Simulation summary

formula  space group  case  functional  result  observed
Y$_{2}$Sc$_{2}$AlN$_{5}$  R3m  -1% uniaxial strain parallel to [1-100]  HSE06  lowest zone-center optical phonon frequency (negative if imaginary) 104.6 cm⁻¹  -
FeB-type titanium monosilicide  -  (100) biaxial strain, ε = -0.8%  v2-sregTM  calculated band-gap energy 0.00 eV  unstrained TiSi (Pnma): band gap 0 eV (metallic, no gap)